Simulation summary

We ran TASK on a single oxygen vacancy near the interface between (100)-oriented orthorhombic Hf0.5Zr0.5O2 and the amorphous SiO2 beneath it (o-Hf0.5Zr0.5O2, 1.8 Å from interface 1, 2×Hf + 1×Zr coordination) (remark: one site in one model; the same calculation in HSE06 missed its lab check) and found that its (0/-2) charge transition level above the VBM of orthorhombic Hf0.5Zr0.5O2 is 4.82 eV.